{"formula": "As2CoLi2Mn", "sg": "P-4m2, tetragonal", "case": "-2.4% biaxial strain in the (001) plane", "xc": "PBEsol", "net magnetic moment μ [μB per atom]": 0.38}
{"formula": "EuSr", "sg": "Cmmm, orthorhombic", "case": "+4.5% shear strain between [010] and [001]", "xc": "PBEsol", "net magnetic moment μ [μB per atom]": 0.00}
{"formula": "CoMgO3", "sg": "R-3, rhombohedral", "xc": "r²SCAN+rVV10", "net magnetic moment μ [μB per atom]": 0.20}
{"formula": "NbO4V", "sg": "P-421m, tetragonal", "case": "spins alternating (100) planes", "xc": "r2SCAN", "net magnetic moment μ [μB per atom]": 0.00}
{"formula": "L12 AuNi3", "xc": "r2SCAN", "net magnetic moment μ [μB per atom]": 0.49, "measured": "Ni0.75Au0.25 (alloy, Fm-3m): saturation moment per atom = 0.32 μB (quenched solid solution, from saturation magnetisation extrapolated to 0 K)"}
{"formula": "NaAgCuF4", "sg": "Pc", "case": "+2.25% shear strain between [010] and [001]", "xc": "PBEsol+U", "net magnetic moment μ [μB per atom]": 0.14}
{"formula": "O6RuSr2Ti", "sg": "P4/mmm, tetragonal", "case": "at 4 GPa", "xc": "r2SCAN", "remark": "doubtful", "net magnetic moment μ [μB per atom]": 0.20}
{"formula": "YFe2Sb2", "sg": "I4/mmm", "xc": "PBE", "net magnetic moment μ [μB per atom]": 1.07}
{"formula": "BaO6ReSnSr", "sg": "P3m1, trigonal", "xc": "PBEsol", "net magnetic moment μ [μB per atom]": 0.10}
{"formula": "Ni2Ge", "sg": "P63/mmc", "case": "on the lattice of Pt2Ge", "xc": "AM05", "net magnetic moment μ [μB per atom]": 0.00}
{"formula": "F6NiPt", "sg": "R-3, rhombohedral", "case": "+1.5% biaxial strain in the (0001) plane, other dimensions held", "xc": "LDA", "net magnetic moment μ [μB per atom]": 0.25, "measured": "unstrained F6NiPt (LiSbF6 type, R-3): saturation moment per atom = 0.136 μB (4.2 K, magnetization vs 1/H)"}
{"formula": "CrF6HgRb2", "sg": "Fm-3m, cubic", "xc": "PBE", "net magnetic moment μ [μB per atom]": 0.24}